A Rh dopant on a Ga site (RhGa) in CuAu-I GaAlAs2 (ordered phase of the alloy) was studied in DD-RSH-CAM (remark: less sure for a partly filled d or f shell; a charge may not be stable), where its trap level E_t − E_v (+2/+1) equals 0.11 eV, its trap depth E_c − E_t (+2/+1) equals 1.93 eV, its trap level E_t − E_v (-1/-2) equals 1.85 eV and its trap depth E_c − E_t (-1/-2) equals 0.18 eV.

Within DD-RSH-CAM, Cl at an interstitial site (Cl_i) in paratellurite (TeO2) (remark: a lower state may be missing; the host's gap may be too wide; this method missed its lab check) is found to have a trap level E_t − E_v (+1/-1) of 1.71 eV and a trap depth E_c − E_t (+1/-1) of 3.22 eV.

Within r2SCAN+rVV10 with HSE06 band edges, Si at an interstitial site (Si_i) in indium phosphide InP (remark: a lower state may be missing; the guest may have taken a host atom's site) is found to have a trap level E_t − E_v (+2/0) of 1.22 eV and a trap depth E_c − E_t (+2/0) of 0.19 eV.

an extra Y atom in amorphous Si4O5N2 (mean over cells' lowest sites) was studied in PBEsol on r2SCAN geometries (remark: not checked against measurements; a learned potential made the glass), where its trap level E_t − E_v (+3/+1) equals 0.64 eV.

indium interstitial in amorphous Si4O5N2 (ground-state site in each structural model, averaged over models) was studied in r2SCAN+rVV10 on r2SCAN geometries (remark: not checked against measurements; a learned potential made the glass; inside a band), where its trap level E_t − E_v (+3/+2) equals -0.65 eV.

Nb_Mo in free-standing monolayer 2H-MoS2 under 2% biaxial compressive strain was studied in r2SCAN+rVV10 (remark: such values missed their lab check), where its trap level E_t − E_v (0/-1) equals 0.49 eV, its trap depth E_c − E_t (0/-1) equals 1.53 eV and its vacuum-aligned ε(0/-1) equals -5.61 eV.

The N–vacancy pair (NGe–VGe) in Ge (total spin moment of 1 μB in the -2 charge state and 0 μB in the -3 charge state) was studied in HISS (remark: this method missed its lab check), where its trap level E_t − E_v (-2/-3) equals 0.84 eV and its trap depth E_c − E_t (-2/-3) equals 0.22 eV.

Within r2SCAN+rVV10 on r2SCAN geometries, an interstitial Ru atom in borosilicate glass with a B:Si ratio of 4:15 (ground-state site in each structural model, averaged over models) (remark: not checked against measurements; the glass is a bond-switching model; inside a band) is found to have a trap level E_t − E_v (+3/+2) of -0.95 eV.

Within DD-RSH-CAM, interstitial Si in hexagonal La2O3 (P-3m1) (remark: r2SCAN misplaces the host's 4f levels; a lower state may be missing; the host's gap may be too wide; this method missed its lab check) is found to have a trap level E_t − E_v (+4/+2) of 4.34 eV, a trap depth E_c − E_t (+4/+2) of 1.94 eV, a trap level E_t − E_v (+2/0) of 4.95 eV and a trap depth E_c − E_t (+2/0) of 1.33 eV.

A Mg dopant on an Al site (MgAl) in yttrium aluminum nitride YAl3N4 (Cm) (alloy with ordered site occupancy, 2a crystallographic site with 4 adjacent nitrogen atoms, 1.95 Å away on average) was studied in HSE06 (remark: the host's gap may be too narrow; not checked against measurements), where its trap level E_t − E_v (+1/-1) equals 0.85 eV and its trap depth E_c − E_t (+1/-1) equals 2.89 eV.

Ga on Sb's site in orthorhombic Sb2Se3 (Pnma) (on the 4c site with 5 Se neighbours at a mean 2.84 Å) was studied in HSE06 (remark: a charge may not be stable; a lower state may be missing), where its trap level E_t − E_v (0/-2) equals 1.25 eV and its trap depth E_c − E_t (0/-2) equals 0.21 eV.

Within r²SCAN, a Li dopant on a Zr site (LiZr) in monoclinic ZrO2 (global-minimum configuration found for each charge state) (remark: not checked against measurements) is found to have a trap level E_t − E_v (-1/-3) of 0.89 eV, a pressure coefficient of the (-1/-3) charge transition level with respect to the valence band edge of 10 meV/GPa and a d[E_C − ε(-1/-3)]/dP of -9 meV/GPa.

Sn_S in free-standing monolayer 1T-SnS2 was studied in dielectric-dependent range-separated hybrid r2SCAN (remark: such values missed their lab check), where its trap level E_t − E_v (0/-1) equals 3.05 eV, its trap depth E_c − E_t (0/-1) equals 0.54 eV, its vacuum-aligned ε(0/-1) equals -4.98 eV, its trap level E_t − E_v (-1/-2) equals 3.48 eV, its trap depth E_c − E_t (-1/-2) equals 0.11 eV and its vacuum-aligned ε(-1/-2) equals -4.55 eV.

Within HSE06, F at an interstitial site (F_i) in cubic Sc2O3 (remark: a lower state may be missing; the host's gap may be too narrow; the guest may have taken a host atom's site; this method missed its lab check) is found to have a trap level E_t − E_v (+3/+2) of 0.36 eV, a trap depth E_c − E_t (+3/+2) of 5.35 eV, a trap level E_t − E_v (+2/+1) of 0.70 eV, a trap depth E_c − E_t (+2/+1) of 5.01 eV, a trap level E_t − E_v (+1/-1) of 1.53 eV and a trap depth E_c − E_t (+1/-1) of 4.19 eV.

Within DD-RSH-CAM, a Be dopant on an Al site (BeAl) in indium aluminum nitride InAl7N8 (Cm) (ordered compound, not a random alloy, Wyckoff site 4b, 4 × N at d_avg = 1.89 Å) (remark: a lower state may be missing; this method missed its lab check) is found to have a trap level E_t − E_v (+1/0) of 0.12 eV, a trap depth E_c − E_t (+1/0) of 5.11 eV, a trap level E_t − E_v (0/-1) of 1.69 eV and a trap depth E_c − E_t (0/-1) of 3.53 eV.

Within G0W0@r2SCAN + r2SCAN relaxation energies, Pt at an interstitial site (Pt_i) in α-Si3N4 (remark: a lower state may be missing; spin-orbit coupling matters here, and is left out; less sure for a partly filled d or f shell; a charge may not be stable; the host's gap may be too narrow; not converged with the cell's size; not checked against measurements) is found to have a trap level E_t − E_v (0/-1) of 4.76 eV and a trap level E_t − E_v (-1/-2) of 4.82 eV.

A P dopant on an O site (PO) in alpha-Al2O3 (R-3c) was studied in DD-RSH-CAM (remark: the host's gap may be too wide; this method missed its lab check), where its trap level E_t − E_v (+1/0) equals 4.95 eV, its trap depth E_c − E_t (+1/0) equals 5.03 eV, its trap level E_t − E_v (0/-1) equals 5.62 eV and its trap depth E_c − E_t (0/-1) equals 4.36 eV.

Within r2SCAN with HSE06 band edges, a W dopant on a Pb site (WPb) in lead zirconium titanium oxide Pb2ZrTiO6 (R3m) (Wyckoff 3a site, 9-fold coordinated by O, mean neighbour distance 2.77 Å) (remark: spin-orbit coupling matters here, and is left out; less sure for a partly filled d or f shell; the host's gap is unsure) is found to have a trap level E_t − E_v (+2/0) of 2.86 eV, a trap depth E_c − E_t (+2/0) of 1.02 eV, a trap level E_t − E_v (0/-2) of 3.13 eV and a trap depth E_c − E_t (0/-2) of 0.75 eV.

Cu at an interstitial site (Cu_i) in gallium antimonide GaSb was studied in HSE06 (remark: an unsure finite-size correction; a lower state may be missing; the guest may have taken a host atom's site; spin-orbit coupling matters here, and is left out; less sure for a partly filled d or f shell; this method missed its lab check), where its trap level E_t − E_v (+1/-1) equals 0.69 eV and its trap depth E_c − E_t (+1/-1) equals 0.19 eV.

H at an interstitial site (H_i) in Si (global-minimum configuration found for each charge state) was studied in HSE06, where its trap level E_t − E_v (+1/-1) equals 0.78 eV, its pressure coefficient of the (+1/-1) charge transition level with respect to the valence band edge equals -28 meV/GPa and its d[E_C − ε(+1/-1)]/dP equals 11 meV/GPa.

Within HSE06, Cl at an interstitial site (Cl_i) in cadmoselite (CdSe) (remark: a lower state may be missing; spin-orbit coupling matters here, and is left out; a charge may not be stable; the guest may have taken a host atom's site; this method missed its lab check) is found to have a trap level E_t − E_v (+2/+1) of 0.06 eV and a trap depth E_c − E_t (+2/+1) of 1.52 eV.

C on N's site in Si2N2O (Cmc21) (in its lowest form at each charge) was studied in DD-r2SCAN (remark: not checked against measurements), where its trap level E_t − E_v (+1/0) equals 0.74 eV, its pressure coefficient of the (+1/0) charge transition level with respect to the valence band edge equals 16 meV/GPa and its d[E_C − ε(+1/0)]/dP equals 47 meV/GPa.

Within r2SCAN+rVV10, H on Te's site in free-standing monolayer 2H-MoTe2 (remark: such values missed their lab check) is found to have a trap level E_t − E_v (+1/0) of 0.21 eV, a trap depth E_c − E_t (+1/0) of 0.97 eV, a vacuum-aligned ε(+1/0) of -4.87 eV, a trap level E_t − E_v (0/-1) of 0.91 eV, a trap depth E_c − E_t (0/-1) of 0.26 eV and a vacuum-aligned ε(0/-1) of -4.16 eV.

A Sn dopant on a Se site (SnSe) in cristobalite-like GeSe2 (I-42d) was studied in HSE06 (remark: the host's gap may be too narrow), where its trap level E_t − E_v (+2/0) equals 0.67 eV, its trap depth E_c − E_t (+2/0) equals 1.80 eV, its trap level E_t − E_v (0/-2) equals 1.85 eV and its trap depth E_c − E_t (0/-2) equals 0.62 eV.